Simulation summary

Calculations on MnFePd3Ni3 (Amm2) (-1.5% biaxial strain in the (001) plane) with PBEsol yield a length of lattice vector a of 3.626 Å, a length of lattice vector b of 7.333 Å, a cell parameter along the c axis of 7.442 Å, a crystal density of 10.17 g/cc, a nearest-neighbor distance averaged over all atoms of 2.545 Å and a shortest Ni–neighbor distance in the first coordination shell of 2.527 Å.
With PBE, we obtain for In2AlN3 (P-3m1) (remark: doubtful) a static ε_r of 39.2.